Within DFT-r2SCAN, Lu₂LaCs₃S₆ (Cm) is found to have a static k value of 12.
CuW₄ (I4/m) was studied in PET-OMAD-S (machine-learned potential), where its ΔHf equals 0.3 eV atom⁻¹.
Ag₂CsBr₃ (Immm) was studied in DFT-PBEsol, where its min. optical phonon freq. at Γ (imag. as negative) equals 20.62 1/cm, its ⟨ε∞⟩ equals 4.376 and its long-wavelength refractive index n∞ averaged over polarisation directions equals 2.092.
Zn4S2SeTe (Pm) (+1.6% uniaxial strain along [100]) was studied in r²SCAN+D3(BJ), where its computed energy band gap equals 1.4 eV.